LDA predicts that the (100) surface plane of NiCu5 intermetallic (C2/m, No. 12) (15.0 Å thin film) has a density of states within about 0.2 eV of the Fermi level of 0.458 states/eV per atom.
r2SCAN predicts that a Pb_In center in Ag4InBi intermetallic (F-43m, No. 216) (1-in-4 replacement) has a lattice constant a of 7.972 Å, a mean distance from the doped site to its 16 nearest neighbours of 3.363 Å and a change in volume per atom of 0.610 %.
r2SCAN gives Ta2Nb5 intermetallic (I4/mmm, No. 139) a lattice constant a of 3.303 Å and a lattice constant c of 23.14 Å.
r²SCAN+D4 predicts that BaCaAs2 (barium calcium arsenide) (P-6m2, No. 187) has a calculated smallest direct gap of 0.748 eV.
r2SCAN gives a Mg_Sc^{0} center (site 1 of 2) in Mg3Sc6O (magnesium scandium oxide) (R-3m, No. 166) (40-atom supercell) a density of states within about 0.4 eV of the Fermi level of 1.199 states/eV per atom.
EV93 predicts that the (11-20) surface of PtCu2 (P-3m1) (4.0 Å film) has a density of states within about 0.2 eV of the Fermi level of 0.825 states/eV per atom.
PET-MAD-S 1.6 (machine-learned potential) gives Cd3Zn2Te3Se2 (Cm, No. 8) a shear modulus (Hill average) of 17.31 GPa, a Young's modulus (Hill average) of 45.96 GPa, a highest zone-centre vibration of the computed cell of 195.1 cm⁻¹, an energy of mixing from Cd3Zn2Se5 and Cd3Zn2Te5 in the Cm structure of 14.93 meV/atom, a Poisson's ratio (Hill average) of 0.327 and a longitudinal speed of sound in a polycrystal of 3.461 km/s.
HSE06 predicts that the (100) surface of LaNiGa3 (I-4m2) (8.4 Å film) has a calculated band gap of 0.00 eV.
PET-OMAD-S (machine-learned potential) predicts that the (10-11) surface of WMoRu6 (P-3m1) (8.3 Å film) has a surface energy of 3.04 J/m².
HISS gives the (10-10) surface plane of MnFeAs (manganese iron arsenide) (P-62m, No. 189) (5.4 Å thin film) a calculated band gap of 0.00 eV.
HSE06 predicts that platinum silicide (I4/mcm, No. 140) has a calculated band gap of 0.00 eV. When PtSi (B31, Pnma) is measured, the band gap is 0 eV (a metal, no gap).
MACE-MPA-0 (machine-learned potential) gives CsKLi2TiSe4 (P2, No. 3) a transverse speed of sound in a polycrystal of 1.547 km/s and an elastic Debye temperature of 163.6 K.
HSE06 predicts that a neutral Te vacancy (4-fold site) in RbTbCdTe3 (Cmcm) (36-atom cell) (remark: not the ground state) has a net spin moment of the cell of 36 μB and a largest spin moment on one atom of 5.926 μB.
PBEsol predicts that a Pb_Al center in TiCo2Al2 intermetallic (I4/mmm, No. 139) (1-in-10 replacement) has a lattice constant a of 2.780 Å, a lattice constant c of 17.30 Å, a mean distance from the doped site to its 13 nearest neighbours of 2.814 Å and a change in volume per atom of 2.879 %.
HSE06 gives the (010) surface plane of MgLu2TiO6 (magnesium lutetium titanium oxide) (P2_1/c, No. 14) (8.3 Å thin film) an ionization potential of 6.95 eV.
HISS+SOC gives Pb4SnS4Se (Imm2, No. 44) a calculated band gap of 0.25 eV.
r²SCAN+SOC predicts that Ni substituting for Si (10-fold site) in RuIr3Si2 (Pmc21) (12.5% Ni) has a density of states within about 0.4 eV of the Fermi level of 0.626 states/eV per atom.
HSE06 predicts that Zr5Ru intermetallic (C2/m, No. 12) (remark: doubtful: it includes the strain energy of another functional's geometry) has a formation energy of -0.23 eV per atom.
B3PW91 predicts that a Bi_Sb center (site 2 of 3) in In5AlSb6 (indium aluminum antimonide) (P-4m2, No. 115) (1-in-24 replacement) has a calculated widest gap near the Fermi level of 0.581 eV and a calculated gap between filled and empty levels of 0.581 eV.
r2SCAN predicts that a (100) thin film of HfMo2Ga2 intermetallic (approximately 10 Å thick, indexed in the ordered unit cell, with Sn on the outermost Ga sites) has a density of states within about 0.2 eV of the Fermi level of 0.666 states/eV per atom.
HSE06 predicts that Ru4NiSi5 (ruthenium nickel silicide) (C2/m, No. 12) has a density of states within about 0.2 eV of the Fermi level of 0.366 states/eV per atom.
SevenNet-l3i5 (machine-learned potential) predicts that a v_Sc^{0} center in Sc2MnAgC (scandium manganese silver carbide) (P4/mmm, No. 123) (30-site supercell, all Δμ = 0 relative to the elemental phases) (remark: not the ground state) has a formation energy of 2.52 eV.
PBEsol predicts that the double perovskite Ba2YMoO6 (110) surface (5.9 Å thin film) has a work function of 3.07 eV.
WC predicts that Sb substituting for Cu in T′-La2CuO4 (I4/mmm) (1 in 5) (remark: doubtful: the average over energy may be far from the value at the Fermi level itself, and can even change the other way) has a density of states within about 0.4 eV of the Fermi level of 0.121 states/eV per atom.
r2SCAN predicts that SrMn2Sb2 (P-3m1) has a largest spin moment on one atom of 4.380 μB.
HSE06 gives a 2D sheet of Ge2O3 a calculated widest gap near the Fermi level of 4.961 eV and a calculated gap between filled and empty levels of 4.961 eV.
PET-MAD-S 1.6 (machine-learned potential) predicts that Ta3IrRh2 intermetallic (P4/mmm, No. 123) has a shear modulus (Hill average) of 67.99 GPa, a Young's modulus (Hill average) of 184.9 GPa, an elastic constant C11 of 368.7 GPa, an elastic constant C12 of 140.2 GPa, an elastic constant C13 of 148.9 GPa and an elastic constant C33 of 364.6 GPa.
HSE06 predicts that a Mg_Ti center (next to 1 Ti, 12 V and 3 Zr) in ZrTi3V8 intermetallic (P3m1, No. 156) (1-in-9 replacement) has a density of states within about 0.4 eV of the Fermi level of 0.894 states/eV per atom.
PBEsol predicts that Ta4Al2CN (P-3m1, No. 164) has a density of states within about 0.4 eV of the Fermi level of 0.310 states/eV per atom.
AM05 gives In4BiTe3 (I4/mmm) a density of states within about 0.4 eV of the Fermi level of 0.372 states/eV per atom.
HISS predicts that the (11-20) surface plane of InAlO3 (indium aluminum oxide) (R3c, No. 161) (5.1 Å thin film) has an electron affinity of 3.87 eV.
HSE06 gives the (100) surface plane of MgLa2P2 (magnesium lanthanum phosphide) (P4/mbm, No. 127) (11.5 Å thin film) a density of states within about 0.2 eV of the Fermi level of 0.267 states/eV per atom.